Calculated properties

CaZn3Pt4O12 (Im-3, #204)
functional: r2SCAN meta-GGA
volume: 10.8 Å³ per atom